Formula & System & Method & Remark & ²⁷Al isotropic hyperfine coupling constant [MHz] & ²⁷Al anisotropic hyperfine constant b (A∥ = a + 2b) [MHz] \\
\hline
w-aluminum nitride & Ga_Al-Zr_Al, charge 0, spin 1/2, about Cs symmetry, nucleus: Al with 4 N at 1.87 to 1.93 Å, 2.93 Å from the atom with the most spin, mean of 2 alike & PBEsol on HSE06 geometries & the isotropic part lacks core polarization & 7.38 & -0.75 \\